Computed values

crystal, symmetry, case, theory, calculated min. direct gap [eV]
ordered CdS0.5Se0.5(100) slab, Pmmn, thickness t = 3.9 Å, LDA, 0.928
ordered CdS0.2Se0.2Te0.6, R3m, -, SCAN+rVV10, 0.404
MgSbSe2I(010) slab, C2/m, thickness t = 4.0 Å, GGA-PBEsol, 2.172
zirconium titanium telluride (ZrTiTe3), P21/m, "(010) surface plane, thickness t = 3.8 Å", HSE, 0.509